First-principles data

1. Eu8C4N7I9 (P3m1, #156), 151Eu Mössbauer spectrum: r2SCAN+rVV10 average isomer shift relative to EuF3 -13.1 mm/s
2. Eu3S2F4 (I4/mmm), 151Eu Mössbauer spectrum: DFT (r2SCAN) average isomer shift relative to EuF3 -5.5 mm/s
3. Eu2AsO7C (P-1, #2), 151Eu Mössbauer spectrum: DFT (r2SCAN) average isomer shift relative to EuF3 -6.6 mm/s
4. Ga4PdRhEu2 (Amm2, #38), 151Eu Mössbauer spectrum: DFT (r2SCAN) average isomer shift relative to EuF3 -7.5 mm/s
5. EuBrCl2 (Pm, #6), 151Eu Mössbauer spectrum: r2SCAN+rVV10 average isomer shift relative to EuF3 -3.3 mm/s
6. Eu2BiFeO7 (Imma), 151Eu Mössbauer spectrum: DFT (r2SCAN) average isomer shift relative to EuF3 -1.1 mm/s
7. AlEu2SbO7 (Imma, #74), 151Eu Mössbauer spectrum: DFT (r2SCAN) average isomer shift relative to EuF3 0.8 mm/s
8. GaEu2O3F (P4/nmm, #129), 151Eu Mössbauer spectrum: DFT (r2SCAN) average isomer shift relative to EuF3 -12.9 mm/s